Ni2InBi in P-6m2, Sb substituting for Bi (site 1 of 2), 1 in 9
functional: SevenNet-l3i5 (machine-learned potential)
ΔE_sub: -0.70 eV

CoNb in P6_3/mmc, (10-10) surface plane, film thickness 4.3 Å
functional: BEEF-vdW
magnetic moment per atom: 0.53 μ_B/atom